Computed values

We ran r2SCAN+rVV10 on a surface Ni atom (bonded to 4 Si, and to Si of the adsorbate; level with the adsorbate-free surface's top heavy atom) beside reacted SiF2 (split into FSi (on Ni and Si) and F (on Si)) on bare NiSi(010), in the setting Pnma, whose b is the shortest axis (coverage 0.89 per nm²) (remark: the thin slab distorts; the surface is metastable, as it has a lower form; other products may be lower) and found that its shortest Ni-Si bond distance is 2.23 Å, its longest Ni–Si bond is 2.35 Å and its surface–adsorbate Ni–Si bond length is 2.34 Å.